CrFe2ScN (P4/mmm, #123) / PET-OMat-S (machine-learned potential) / shear modulus (Hill average): 72.64 GPa / Young's modulus (Hill average): 179.7 GPa / highest zone-centre vibration of the computed cell: 633.0 cm⁻¹ / Poisson's ratio (Hill average): 0.237 / longitudinal speed of sound in a polycrystal: 5.782 km/s / transverse speed of sound in a polycrystal: 3.394 km/s
CaAuLi (Cm) / OFR2 (remark: doubtful: the cell isn't fully relaxed) / density of states within about 0.4 eV of the Fermi level: 0.479 states/eV per atom
Ru2As3Bi (Pm, #6) / HSEsol / calculated band gap: 0.42 eV
YSc2In2N5 (R-3m, #166) / PET-OMAD-S+D3(BJ) (machine-learned potential) / bulk modulus: 190 GPa